DFT-r2SCAN run on cubic TiFeCo₄ intermetallic (space group #216) (remark: doubtful) finished: density of states within about 0.4 eV of the Fermi level = 0.979 states/eV per atom, spin polarisation near the Fermi level = -55.36 %, largest spin moment on one atom = 3.102 μB
DFT-r2SCAN run on orthorhombic BaCu₂HfSe₄ (barium copper hafnium selenide) (space group #23), (1 0 0)-oriented surface, thickness t = 12.6 Å finished: surface energy = 0.44 J/m²